Calculated properties

hexagonal NdGa₂ (101̄1) on orthorhombic silver selenate (011) by r2SCAN+rVV10 (remark: this method failed a lab check: work of separation) => work per unit area to separate the interface into two free surfaces 2.15 J/m2
cubic TiRe (100) on tetragonal AlInP₂ (100) [zincblende (110)] by r2SCAN+rVV10 (remark: this method failed a lab check: work of separation) => work per unit area to separate the interface into two free surfaces 3.94 J/m2
cubic rhodium (111) on trigonal barium magnesium niobate (112̄0) by r2SCAN+rVV10 (remark: this method failed a lab check: work of separation) => work per unit area to separate the interface into two free surfaces 1.38 J/m2
monoclinic tantalum oxynitride (100) on hafnium oxide (010) (Pbca) by r2SCAN+rVV10 => work per unit area to separate the interface into two free surfaces 3.76 J/m2, shortest distance across the interface 2.02 Å, interface dipole barrier 0.698 eV
hexagonal zirconium monotelluride (101̄1) on tetragonal magnesium fluoride (100), lattice match 4 by r2SCAN+rVV10 (remark: this method failed a lab check: work of separation) => work per unit area to separate the interface into two free surfaces 0.660 J/m2
orthorhombic TaVO₅ (101) on hexagonal tungsten diselenide (0001) by r2SCAN+rVV10 => work per unit area to separate the interface into two free surfaces 0.167 J/m2, shortest distance across the interface 2.91 Å, interface dipole barrier 1.32 eV
monoclinic lanthanum niobate (110) on rhombohedral TiNb₃O₆ (112̄0), lattice match 2 by r2SCAN+rVV10 => work per unit area to separate the interface into two free surfaces 0.793 J/m2, shortest distance across the interface 2.01 Å, interface dipole barrier -0.643 eV
tetragonal Mo₃B₂ (201) on cubic nickel oxide (100) by r2SCAN+rVV10 (remark: this method failed a lab check: work of separation) => work per unit area to separate the interface into two free surfaces 2.00 J/m2
hexagonal Nb₃Te₄ (112̄0) on hexagonal pentatitanium trisilicide (0001) by r2SCAN+rVV10 => work per unit area to separate the interface into two free surfaces 1.83 J/m2, shortest distance across the interface 2.61 Å, contact potential difference Φ(Nb₃Te₄) − Φ(Ti₅Si₃) 1.73 eV
cubic barium selenide (100) on rhombohedral NaScO₂ (101̄4) by r2SCAN+rVV10 => work per unit area to separate the interface into two free surfaces 0.418 J/m2, shortest distance across the interface 2.83 Å, interface dipole barrier 0.336 eV
monoclinic Cu₆Sn₅ (110) on orthorhombic vanadium monoboride (010) by r2SCAN+rVV10 => work per unit area to separate the interface into two free surfaces 3.76 J/m2, shortest distance across the interface 2.19 Å, contact potential difference Φ(Cu₆Sn₅) − Φ(VB) 0.506 eV
Pm-3m NbO(100) on Pnma BiCuS2(001) by r2SCAN+rVV10 (remark: this method failed a lab check: work of separation) => work per unit area to separate the interface into two free surfaces 2.44 J/m2
P6/mmm NdGa2(10-12) on Fm-3m TaN(100) by r2SCAN+rVV10 => work per unit area to separate the interface into two free surfaces 1.84 J/m2, shortest distance across the interface 2.16 Å, contact potential difference Φ(NdGa₂) − Φ(TaN) 0.968 eV
film of silver (111) on fluorite-structured strontium fluoride (110) by r2SCAN+rVV10 (remark: this method failed a lab check: a work of adhesion's change between two substrates) => reversible work per unit area to separate the interface into two free surfaces 0.410 J/m2, interfacial work of adhesion (bounded above by 2γ of the metal) 0.415 J/m2, equilibrium contact angle 132 deg
I41/amd WB(001) on Fm-3m Cu(111) by r2SCAN+rVV10 => work per unit area to separate the interface into two free surfaces 3.94 J/m2, shortest distance across the interface 2.12 Å, contact potential difference Φ(WB) − Φ(Cu) -0.282 eV
orthorhombic praseodymium scandate (100) on cubic zinc selenide (110) by r2SCAN+rVV10 => work per unit area to separate the interface into two free surfaces 1.22 J/m2, shortest distance across the interface 1.95 Å, interface dipole barrier -1.10 eV
tetragonal Sr₄As₂O (001) on orthorhombic germanium selenide (001) by r2SCAN+rVV10 => work per unit area to separate the interface into two free surfaces 0.863 J/m2, shortest distance across the interface 2.36 Å, interface dipole barrier -0.740 eV
trigonal zirconium disulfide (0001) on cubic potassium oxide (110) by r2SCAN+rVV10 => work per unit area to separate the interface into two free surfaces 0.624 J/m2, shortest distance across the interface 3.09 Å, interface dipole barrier 2.94 eV
tetragonal Cr₅B₃ (001) on cubic copper (100) by r2SCAN+rVV10 => work per unit area to separate the interface into two free surfaces 4.07 J/m2, shortest distance across the interface 1.91 Å, contact potential difference Φ(Cr₅B₃) − Φ(Cu) 0.909 eV
cubic chromium (110) on cubic lutetium oxide (110) by r2SCAN+rVV10 (remark: this method failed a lab check: work of separation) => work per unit area to separate the interface into two free surfaces 1.59 J/m2
orthorhombic zirconium disilicide (010) on tetragonal BST50 (110) [perovskite (100)] by r2SCAN+rVV10 (remark: this method failed a lab check: work of separation) => work per unit area to separate the interface into two free surfaces 2.51 J/m2
tetragonal bismuth oxyiodide (001) on orthorhombic silicon triboride (010) by r2SCAN+rVV10 => work per unit area to separate the interface into two free surfaces 0.368 J/m2, shortest distance across the interface 2.77 Å, interface dipole barrier -0.196 eV
Pca21 ZrO2(110) on F-43m CdSe(110) by r2SCAN+rVV10 => work per unit area to separate the interface into two free surfaces 0.762 J/m2, shortest distance across the interface 2.20 Å, interface dipole barrier -1.06 eV
cubic YMg (100) on orthorhombic PdP₂O₆ (210) by r2SCAN+rVV10 (remark: this method failed a lab check: work of separation) => work per unit area to separate the interface into two free surfaces 4.41 J/m2